DFT results

Within r²SCAN, Au5NbPd6 (#65) is found to have an imaginary part of the interband dielectric function at 3 eV of 15 and an imaginary part of the interband dielectric function at 5 eV of 5.6.